hydroxylated anatase TiO2(001), with 4.7 terminal OH per nm², recoil ejection of OH from the surface, recoil: 5.724 eV to whole OH, direction: outward normal, surface attachment: 1 O-Ti bond, depth of group's O below highest atom: 0.75 Å, cell: 1.28 nm², temperature: 0 K, one trajectory; r2SCAN molecular dynamics; max. OH restoring force 3.45 eV/Å; outward normal displacement Δz of OH at the force maximum 0.62 Å; emission angle θ with respect to the surface normal as the OH comes clear 10 °; lateral KE of the ejected OH as it comes clear 0.01 eV; internal kinetic energy E_kin,int of OH on clearing the surface 0.07 eV; slab kinetic energy at the moment of OH escape 0.43 eV